NbTaNa2O6 (Pmm2, #25), pressure: 12 GPa / PBEsol / V/N 12 A^3/atom
Hf3Zr3O2 (C2), +2% biaxial strain in the (001) plane / PBE / V/N 18 A^3/atom